First-principles data

GdPoAt [Pmmn, #59] was studied in r²SCAN+rVV10, where its conduction-band effective mass along b equals 0.84 mₑ, its electron effective mass along the a axis equals 1.2 mₑ and its conduction-band effective mass along c equals 1.9 mₑ. NpSe$_4$Cl$_6$ [P-1, #2] was studied in r²SCAN+rVV10, where its electron effective mass along a direction 20° from [001] equals 3.4 mₑ, its electron effective mass at 19° from [111] equals 7.7 mₑ and its electron effective mass at 4° from [1−10] equals 29 mₑ.